Calculated properties

PBE+D3(BJ) predicts that ordered GaTe₀.₅Se₀.₅ (P6̄m2) (P6̄m2 atomic arrangement with 35% mixed pairs) has a V/N of 27.1 Å³ per atom.